Simulation summary

## BaSiF₆(112̄0) slab (space group R3̄m, #166), 3.6 Å thin film
HSEsol+SOC results
electron affinity χ: 1.54 eV

## Sc2PdAu (space group P4/mmm), neutral Sc-on-Au antisite, 32-atom cell
DFT (r2SCAN) results
D(E) averaged from about 0.4 eV below to about 0.4 eV above EF: 0.747 states/eV per atom

## IrRhCo₂(100) slab (space group I4̄m2, #119), 7.2 Å thin film
HSEsol results
D(E) averaged from about 0.2 eV below to about 0.2 eV above EF: 0.427 states/eV per atom
degree of spin polarisation around EF: -14.93 %
maximum atom-resolved spin moment: 2.274 μB

## Zr₂Ni₁₂Si₇ (space group P3̄, #147), Ga(Si) (6-fold site), 1 of 14 replaced
MACE-MPA-0 (machine-learned potential) results
energy of substitution: 0.28 eV

## LaScNi₁₀ (space group Pmmm, #47), V(Ni)⁰ (site 5 of 5), 24 atoms/cell
DFT (r2SCAN) results
average outward breathing displacement of the defect's nearest neighbours: -0.014 Å
maximum host-atom displacement: 0.083 Å

## TiV2MoO10 (space group P4), neutral O vacancy (next to 1 Mo), 28-atom cell
DFT-LDA results
net magnetic moment of the simulation cell (spin only): 1.999 μB

## Mn₃CuAl₄ (space group P4/mmm, #123), Zn(Mn) (site 2 of 2), 1 of 12 replaced
PBEsol+DMFT results
maximum long-time d-shell magnetic moment in the paramagnetic phase: 2.283 μB
largest instantaneous d-shell moment m_inst: 2.766 μB

## Hf3TaS7Se (space group P3m1), Br substituting for S (site 4 of 7), 1 in 28
optB88-vdW results
remark: doubtful: the average over energy may be far from the value at the Fermi level itself, and can even change the other way
D(E) averaged from about 0.4 eV below to about 0.4 eV above EF: 0.172 states/eV per atom

## LiMoS₂ (space group P1̄, #2), S(Li)⁰ (site 2 of 2), 32-atom cell, μi = μi(pure element)
MACE-MPA-0 (machine-learned potential) results
E_f: 2.93 eV

## Ag₄Al (space group I4/m, #87)
EAM (force field) results
Voigt–Reuss–Hill shear modulus: 30.07 GPa
isotropic Young's modulus in the Voigt–Reuss–Hill (VRH) scheme: 81.82 GPa
elastic stiffness constant C11: 130.9 GPa
elastic stiffness constant C12: 77.56 GPa
elastic stiffness constant C13: 86.12 GPa
elastic stiffness constant C33: 119.3 GPa

## Zr₃In₂Al (space group P4/mmm, #123), Al(Zr)⁰ (next to 8 In and 4 Zr), 24 atoms/cell
WC results
D(E) averaged from about 0.4 eV below to about 0.4 eV above EF: 0.634 states/eV per atom

## matlockite-type BaFCl(100) slab, 6.5 Å thin film
DFT (r2SCAN) results
average distance from each atom to its closest neighbor: 2.738 Å
distance between the top and bottom atomic planes of the slab: 4.497 Å
shortest interatomic contact: 2.505 Å

## PdAgO₃ (space group Cmmm, #65)
r2SCAN+rVV10 results
D(E) averaged from about 0.4 eV below to about 0.4 eV above EF: 0.382 states/eV per atom

## In₃P₂As(101̄0) slab (space group P6₃mc, #186), 3.6 Å thin film
DFT (r2SCAN) results
theoretical band gap: 1.90 eV

## Lu₂O₂Se (space group P6₃/mmc, #194), V(Lu)⁰, 30 atoms/cell
DFT (r2SCAN) results
theoretical largest Eg near the Fermi energy: 2.763 eV
theoretical HOMO-LUMO gap: 0.000 eV

## ordered TiIn₀.₈Al₀.₂(110) slab (space group P4/mmm, #123), 8.3 Å thin film
DFT (r2SCAN) results
γ_surf: 1.44 J m-2

## Ca₆Sc₂Cu₃Au₅ (space group I4mm, #107)
DFT (r2SCAN) results
mean atomic volume: 21.8 Å3/atom

## antiferrodistortive SrTiO₃, Hᵢ⁰, 40 atoms/cell
DFT (PBEsol) results
remark: doubtful: the cells may differ in a second way, such as a distortion that only some of them made, so their differences needn't come from the stated change
maximum host-atom displacement: 0.392 Å

## thortveitite-type In₂Ge₂O₇ (space group C2/m, #12), Rh(Ge), 1 of 8 replaced
DFT (r2SCAN) results
remark: doubtful: a label or description may not fit the structure that was computed
mean dopant–neighbour distance over the 4 closest atoms: 1.901 Å

## Co4ZrNbGe4 (space group Cmmm)
hybrid DFT (HSE06) results
polycrystalline longitudinal elastic wave velocity vl: 6.140 km s⁻¹
aggregate shear-wave velocity VS: 3.367 km s⁻¹
ΘD (elastic): 465.4 K

## CaMg₄Pd₂ (space group P4₂/mnm, #136)
MACE-MPA-0 (machine-learned potential) results
wavenumber of the lowest-lying optical phonon at the Brillouin zone centre (negative if imaginary): 51.93 cm-1

## Ti₃AlO(110) slab (space group Cmcm, #63), 8.7 Å thin film
DFT (PBEsol) results
γ_surf: 2.32 J m-2

## ordered Hg₀.₇₅Zn₀.₂₅S (space group Cm, #8)
HISS+SOC results
effective mass of electrons: 0.12 m0

## CrMn₃Ni₂ (space group Amm2, #38)
DFT (r2SCAN) results
D(E) averaged from about 0.4 eV below to about 0.4 eV above EF: 1.229 states/eV per atom

## LaSn (space group Cmcm, #63)
TM results
theoretical band gap: 0.00 eV

## Ca₂AgGaN(010) slab (space group P2₁/m, #11), 7.2 Å thin film
hybrid DFT (HSE06) results
remark: doubtful: it includes the strain energy of another functional's geometry
γ_surf: 0.92 J m-2

## Pt₅NiCu₆ (space group Immm, #71)
mTASK results
D(E) averaged from about 0.4 eV below to about 0.4 eV above EF: 0.967 states/eV per atom

## RuCu3Zn4 (space group P4/mmm), neutral Ru-on-Cu antisite (site 3 of 3), 32-atom cell
DFT (PBEsol) results
D(E) averaged from about 0.4 eV below to about 0.4 eV above EF: 0.396 states/eV per atom

## Cu₂ZnO₄ (space group R3m, #160), V(O)⁰ (site 1 of 4), 28 atoms/cell
r2SCAN+rVV10 results
D(E) averaged from about 0.4 eV below to about 0.4 eV above EF: 0.578 states/eV per atom

## Y2Rh2Zn (space group C2/c), (010) surface, 8.0 Å film
DFT (r2SCAN) results
theoretical band gap: 0.00 eV

## BiSO (space group I4/mmm, #139)
DFT (r2SCAN) results
effective mass of electrons: 0.35 m0

## NaCuZr₂F₁₁ (space group P1̄, #2), V(F)⁰ (site 3 of 6), 30-atom cell, μi = μi(pure element)
SevenNet-l3i5 (machine-learned potential) results
E_f: 3.10 eV